Within GGA-PBEsol, a (010)-oriented surface of monoclinic ordered AlAs0.5Sb0.5 (space group Cm) (5.3 Å film) is found to have a theoretical band gap of 0.00 eV.
monoclinic SnPtS2Se2 (space group C2/m) was studied in PBE+D3(BJ), where its lattice constant a equals 12.22 Å, its lattice constant b equals 3.731 Å, its lattice constant c equals 6.416 Å, its density equals 7.009 g/cm³, its mean distance to the nearest neighbour equals 2.472 Å and its β of the conventional cell equals 119.7 °.
Within GGA-PBEsol, tetragonal ordered AlAs0.5P0.5 (space group P-4m2) is found to have a bulk modulus of 79 GPa.
A (10-10)-oriented surface of wurtzite InSb (4.0 Å film) was studied in GGA-PBE, where its ionization energy equals 4.66 eV. Measurements on InSb (F-43m) find an ionisation energy of 4.8 eV (photoemission threshold).
Within PBE+D3(BJ), trigonal ordered Ga0.5Al0.5Te (space group P3m1) is found to have a hole mass (harmonic mean over directions) of 0.261 m_e, a shear modulus (Hill average) of 16.96 GPa, a Young's modulus (Hill average) of 41.92 GPa, an elastic constant C11 of 72.98 GPa and an elastic constant C12 of 19.66 GPa.
LiZnP (space group F-43m) was studied in GGA-PBEsol, where its mean electron mass equals 0.31 m_e.
Within optB88-vdW, tetragonal ordered Al0.5Ga0.5P (space group P-4m2) is found to have a volume of 20.9 Å³/atom.
Within GGA-PBE, a (010)-oriented surface of orthorhombic ordered NbAs0.5P0.5 (space group Imm2) (8.6 Å film) is found to have a density of states within about 0.2 eV of the Fermi level of 0.745 states/eV per atom.
Within GGA-PBE, GaB3P4 (space group P-43m) is found to have a hole mass (harmonic mean over directions) of 0.249 m_e, a shear modulus (Hill average) of 109.9 GPa, a Young's modulus (Hill average) of 257.5 GPa, a highest zone-centre vibration of the computed cell of 697.8 cm⁻¹, an energy of mixing from GaP and BP in the F-43m structure of 222.9 meV/atom and a Poisson's ratio (Hill average) of 0.172.
Se substituting for S (next to 3 Sn) in ZrSn3S8 (space group R-3m) (1 in 16) was studied in GGA-PBE (remark: doubtful: it includes the strain energy of another functional's geometry), where its substitution energy equals 0.04 eV.
A (100)-oriented surface of tetragonal NbCoNiSi2 (space group I-4m2) (3.6 Å film) was studied in GGA-PBEsol, where its theoretical band gap equals 0.00 eV.
A (10-10)-oriented surface of trigonal MgNi2O3 (space group P-3m1) (5.1 Å film) was studied in GGA-PBEsol, where its mean distance to the nearest neighbour equals 1.870 Å, its distance between the film's outermost nuclei equals 3.754 Å and its shortest distance between two atoms equals 1.804 Å.